Simulation summary

At the MACE-MPA-0 (machine-learned potential) level, fluorite-type silicon(IV) oxide (space group Fm3̄m, No. 225) shows a relative energy E_rel (reference: P3221 structure) of 1150 meV per atom.